At the r2SCAN level, ordered Sn0.5Ge0.5F3 [Fm-3m] shows a ΔH_f of -2.53 eV per atom.
According to r2SCAN+rVV10, AgAlSnTe4 [I-4] (600 K) has a frequency at 50% cumulative lattice thermal conductivity of 25 cm⁻¹ and a frequency at 90% cumulative lattice thermal conductivity of 46 cm⁻¹.
At the r2SCAN level, CdZn3Se4 [P-43m] (remark: signs depend on the cell's orientation) shows a piezoelectric charge coefficient d14 of 1.7 pC/N.
At the r2SCAN level, MoRu3 [P-6m2] shows an a-axis plasma energy of 7.4 eV and a plasma energy along the c axis of 6.5 eV.
According to r2SCAN, Cu3VSeS3 [R3m] has a ΔH_f of -0.68 eV per atom.
At the r2SCAN level, SrSnSi3O9 [P-6c2] (600 K) shows a percentage ratio of third-order to harmonic forces under classical thermal sampling of 19, a four-phonon percentage of the total scattering rate of heat-carrying phonons of 11 and a percent of lattice heat conduction due to interband phonon tunneling of 28.
According to r2SCAN, SrAu3Ge [P4/nmm] (remark: without LO-TO splitting) has a highest optical phonon frequency at Γ of 228 cm⁻¹.
According to r2SCAN, AgCuF6 [P312] (600 K) has a phonon frequency below which 50% of the heat is carried for a grain size of 100 nm of 74 cm⁻¹ and a phonon frequency below which 90% of the heat is carried for a grain size of 100 nm of 150 cm⁻¹.